First-principles data

1. ordered Cd0.5Zn0.5GeAs2(110) slab (No. 82): r²SCAN specific surface energy 0.63 J m⁻²